Calculated properties

DD-PBE0 on HSE06 geometries predicts that Rh on Ga's site in wurtzite GaN (P63mc) (charge +1, spin 1/2, about C1 symmetry, nucleus: Ga with 4 N at 1.93 to 1.99 Å, 3.24 Å from the atom with the most spin) has a C<sub>Q</sub>(⁶⁹Ga) of 14.1 MHz and an atomic spin population (Voronoi partitioning) of 0.005 electrons.
DD-PBE0 on HSE06 geometries predicts that Be<sub>Ga</sub>-Cl<sub>O</sub> in monoclinic gallium sesquioxide (charge +1, spin 1/2, on the Ga site with 4 O at a mean 1.84 Å and the O site with 3 Ga at a mean 1.91 Å, about C1 symmetry, nucleus: Ga with 4 O at 1.82 to 1.88 Å, 3.27 Å from the atom with the most spin) has a C<sub>Q</sub>(⁶⁹Ga) of 24.2 MHz and an atomic spin population (Voronoi partitioning) of -0.003 electrons.
r²SCAN on HSE06 geometries predicts that Ga<sub>Si</sub>-Li<sub>i</sub> in α-quartz silicon(IV) oxide (P3<sub>2</sub>21) (charge -1, spin 1/2, about C1 symmetry, nucleus: Ga with 4 O at 1.85 to 2.11 Å, part of the defect and with the most spin) (remark: this charge is never the stable one) has a C<sub>Q</sub>(⁶⁹Ga) of 28.7 MHz and an atomic spin population (Voronoi partitioning) of 0.464 electrons.
HSE06 gives Ga<sub>Al</sub>-Ge<sub>Al</sub> in α-aluminum(III) oxide (R-3c) (charge 0, spin 1/2, about C3 symmetry, nucleus: Ga with 6 O at 1.90 to 2.05 Å, part of the defect, 2.79 Å from the atom with the most spin) (remark: this charge is never the stable one) a C<sub>Q</sub>(⁶⁹Ga) of 11.8 MHz, a η<sub>Q</sub> of 0.00, an atomic spin population (Voronoi partitioning) of -0.002 electrons, an integrated s spin density inside the atomic PAW sphere of -0.001 electrons, a p-orbital spin population in the atom's PAW sphere of -0.001 electrons and an atomic d spin population ρ<sub>d</sub> (PAW sphere) of -0.001 electrons.
HSE06 predicts that N<sub>O</sub>-V<sub>In</sub> in indium gallium zinc oxide (InGaZnO<sub>4</sub>) (P2/m) (Ga and Zn ordered in rows, charge +1, spin 1/2, on the In site with 6 O at a mean 2.19 Å and the O site with 1 Ga and 3 In at a mean 2.15 Å, about C1 symmetry, nucleus: Ga with 5 O at 1.86 to 2.11 Å, 2.95 Å from the atom with the most spin) has a C<sub>Q</sub>(⁶⁹Ga) of 28.4 MHz, a η<sub>Q</sub> of 0.10, an atomic spin population (Voronoi partitioning) of 0.003 electrons, an integrated s spin density inside the atomic PAW sphere of 0.001 electrons, a p-orbital spin population in the atom's PAW sphere of 0.002 electrons and an atomic d spin population ρ<sub>d</sub> (PAW sphere) of 0.001 electrons.
HSE06 gives Ga<sub>Zr</sub>-V<sub>O</sub> in monoclinic zirconium(IV) oxide (P2<sub>1</sub>/c) (charge -2, spin 1/2, on the O site with 3 Zr at a mean 2.09 Å, about C1 symmetry, nucleus: Ga with 2 O at 1.93 to 2.14 Å, part of the defect, 2.99 Å from the atom with the most spin) a C<sub>Q</sub>(⁶⁹Ga) of -50.5 MHz, a η<sub>Q</sub> of 0.84, an atomic spin population (Voronoi partitioning) of 0.059 electrons, an integrated s spin density inside the atomic PAW sphere of -0.008 electrons, a p-orbital spin population in the atom's PAW sphere of 0.017 electrons and an atomic d spin population ρ<sub>d</sub> (PAW sphere) of 0.003 electrons.
r²SCAN on HSE06 geometries gives Ga<sub>Al</sub>-V<sub>Al</sub> in aluminium nitride (AlN) (charge -2, spin 1/2, about Cs symmetry, nucleus: Ga with 4 N at 1.91 to 1.95 Å, part of the defect, 1.92 Å from the atom with the most spin) a C<sub>Q</sub>(⁶⁹Ga) of -15.2 MHz and an atomic spin population (Voronoi partitioning) of -0.004 electrons.